Simulation summary

the formation of Ta(O)(OH)2(ONH2) and Ta(O)(OH)3 from NH2OH and Ta(O)(OH)2(OTa(O)(OH)2) in an aqueous medium (undissociated molecules at 1 mol/L in pure water, no explicit solvent) was studied in r2SCAN-D4/SMD//B3LYP-D4 (remark: checked against only a few measurements), where its reaction free energy at 25 °C equals -15.9 kJ/mol.
Within ωB97M-V/SMD//B3LYP-D4, the process HCl + GaCl2(SbH2)(H2O) → GaCl3(H2O) + SbH3 in the aqueous phase (undissociated molecules at 1 mol/L in pure water, no explicit solvent) (remark: checked against only a few measurements) is found to have a reaction free energy at 25 °C of -48.9 kJ/mol and an electronic energy of reaction of -42.6 kJ/mol.
the aqueous reaction Si(OH)3(CH3) + H2O → CH4 + Si(OH)4 (undissociated molecules at 1 mol/L in pure water, no explicit solvent) was studied in LC-ωPBE-D3(BJ)/SMD//B3LYP-D4 (remark: checked against only a few measurements), where its reaction free energy at 25 °C equals -94.5 kJ/mol.
Within PBE0-D3(BJ)/SMD//B3LYP-D4, the formation of B(OH)2(ONH2) and Si(OH)4 from NH2OH and Si(OH)3(OB(OH)2) in an aqueous medium (undissociated molecules at 1 mol/L in pure water, no explicit solvent) (remark: checked against only a few measurements) is found to have a reaction free energy at 25 °C of -4.9 kJ/mol.
the process HF + GeH(OH)(GeH3)2 → GeH4 + GeHF(OH)(GeH3) in the aqueous phase (undissociated molecules at 1 mol/L in pure water, no explicit solvent) was studied in ωB97M-V/C-PCM//B3LYP-D4 (remark: checked against only a few measurements), where its reaction free energy at 25 °C equals -47.0 kJ/mol.
Within r2SCAN-D4/SMD//B3LYP-D4, the process H2O + Si(OH)(OSiH3)2(NHSiH3) → SiH3(NH2) + Si(OH)2(OSiH3)2 in the aqueous phase (undissociated molecules at 1 mol/L in pure water, no explicit solvent) (remark: checked against only a few measurements) is found to have a reaction free energy at 25 °C of -39.0 kJ/mol.
Within r2SCAN-D4/SMD//B3LYP-D4, the formation of AsCl(OH)2 and As(OH)3 from HCl and As(OH)2(OAs(OH)2) in an aqueous medium (undissociated molecules at 1 mol/L in pure water, no explicit solvent) (remark: checked against only a few measurements) is found to have a reaction free energy at 25 °C of -43.4 kJ/mol.
Within LC-ωPBE-D3(BJ)/SMD//B3LYP-D4, the process HF + SiF2(CH2SiH3)2 → SiH3(CH3) + SiF3(CH2SiH3) in the aqueous phase (undissociated molecules at 1 mol/L in pure water, no explicit solvent) (remark: checked against only a few measurements; the continuum hydrates HF too weakly) is found to have a reaction free energy at 25 °C of -112.1 kJ/mol.
the aqueous reaction Si(OH)3(CH=CH2) + HF → CH2(=CH2) + SiF(OH)3 (undissociated molecules at 1 mol/L in pure water, no explicit solvent) was studied in LC-ωPBE-D3(BJ)/SMD//B3LYP-D4 (remark: checked against only a few measurements; the continuum hydrates HF too weakly), where its reaction free energy at 25 °C equals -131.9 kJ/mol.
the aqueous reaction H3PO4 + Sc(OH)2(OSc(OH)2(H2O))(H2O) → Sc(OH)2(OP(O)(OH)2)(H2O) + Sc(OH)3(H2O) (undissociated molecules at 1 mol/L in pure water, no explicit solvent) was studied in LC-ωPBE-D3(BJ)/SMD//B3LYP-D4 (remark: checked against only a few measurements), where its reaction free energy at 25 °C equals -23.9 kJ/mol.
the forward reaction of the aqueous equilibrium H2O + [Al(OH)3(NH2)]⁻ ⇌ NH3 + [Al(OH)4]⁻ (undissociated molecules at 1 mol/L in pure water, no explicit solvent) was studied in LC-ωPBE-D3(BJ)/SMD//B3LYP-D4 (remark: checked against only a few measurements), where its reaction free energy at 25 °C equals -74.1 kJ/mol.
Within ωB97M-V/SMD//B3LYP-D4, the process CH3C(O)OOH + GeF3(SnH3) → CH3COOH + GeF3(OSnH3) in the aqueous phase (undissociated molecules at 1 mol/L in pure water, no explicit solvent) (remark: checked against only a few measurements) is found to have a reaction free energy at 25 °C of -322.1 kJ/mol and an electronic energy of reaction of -327.0 kJ/mol.
Within ωB97M-V/SMD//B3LYP-D4, the process H2O2 + Si(GeH3)2(SiH3)(SiH2OH) → H2O + Si(GeH3)2(SiH3)(OSiH2OH) in the aqueous phase (undissociated molecules at 1 mol/L in pure water, no explicit solvent) (remark: checked against only a few measurements) is found to have a reaction free energy at 25 °C of -501.8 kJ/mol and an electronic energy of reaction of -517.9 kJ/mol.
Within r2SCAN-D4/SMD//B3LYP-D4, the aqueous reaction Si(CH3)(NH2)2(NHSiH3) + HF → SiF(CH3)(NH2)2 + SiH3(NH2) (undissociated molecules at 1 mol/L in pure water, no explicit solvent) (remark: checked against only a few measurements; the continuum hydrates HF too weakly) is found to have a reaction free energy at 25 °C of -90.6 kJ/mol.
Within ωB97M-V/SMD//B3LYP-D4, the process HCl + GeH2(OH)(GeH3) → H2O + GeH2Cl(GeH3) in the aqueous phase (undissociated molecules at 1 mol/L in pure water, no explicit solvent) (remark: checked against only a few measurements) is found to have a reaction free energy at 25 °C of -53.3 kJ/mol and an electronic energy of reaction of -68.5 kJ/mol.
Within ωB97M-V/C-PCM//B3LYP-D4, the process H2O + Si(OH)3(CH2SiH3) → SiH3(CH3) + Si(OH)4 in the aqueous phase (undissociated molecules at 1 mol/L in pure water, no explicit solvent) (remark: checked against only a few measurements) is found to have a reaction free energy at 25 °C of -101.7 kJ/mol.